When the (0001) face of La3Th2Ge3 (P6_3/mcm) is calculated with r2SCAN, the surface energy is 0.95 J/m².

When the (110) face of Rb3NbO4 (P2_13) is calculated with r2SCAN, the surface energy is 0.27 J/m².

We ran r2SCAN+rVV10 on the (130) face of MgNiGa2 (Cmcm) (spin polarization neglected) and found that its surface energy is 1.29 J/m².

When the (10-2) face of HfTa3N6 (P2_1/m) is calculated with r2SCAN, the surface energy is 1.47 J/m².

When the (100) surface of Ag4CuCd7In4Se15At (P1) is calculated with r2SCAN, the surface energy is 0.36 J/m².

When the (11-21) face of YNi2Zn3 (P6/mmm) (spin polarization neglected) is calculated with r2SCAN, the surface energy is 1.59 J/m².

We ran r2SCAN on the (10-12) face of TiMoN2 (P6_3/mmc) and found that its surface energy is 1.75 J/m².

When the (102) face of KBaScMoO6 (P4/nmm) is calculated with r2SCAN, the surface energy is 0.98 J/m².

When the (01-14) face of Tb4Zr2N5 (P3m1) is calculated with r2SCAN, the surface energy is 1.19 J/m².

We ran r2SCAN+rVV10 on the (12-30) face of B3S3Cl3 (P6_3/m) and found that its surface energy is 0.10 J/m².

We ran r2SCAN on the (112) face of ordered Hf0.25Zr0.75O2 (P-42m) and found that its surface energy is 1.30 J/m².

When the (0001) face of Ir5Pt2 (R-3m) is calculated with r2SCAN, the surface energy is 1.48 J/m².

When the (010) face of Ba3Cu2ScInO5Te2 (Cmcm) is calculated with r2SCAN (remark: may be polar), the surface energy is 1.14 J/m².

We ran r2SCAN on the (110) surface of HfTiO4 (P2/c) and found that its surface energy is 1.40 J/m².

When the (110) face of silicon(IV) sulfide (SiS2) (I-42d) is calculated with r2SCAN, the surface energy is 0.05 J/m².

When the (10-11) face of AgZnAl (P-3m1) is calculated with r2SCAN, the surface energy is 0.77 J/m².